At the TASK level, interstitial H near the interface of SiO2 on the polar faces of GaN (SiO2 on N-face GaN(000-1), interface 2, 4.8 Å deep in the GaN, 1 N neighbours for q = +1, 3 Ga for q = -1) (remark: one site in one model; shallow levels aren't counted) shows a stable charge with the Fermi level at the VBM of GaN of 1 e and a stable charge with the Fermi level at the CBM of GaN of -1 e.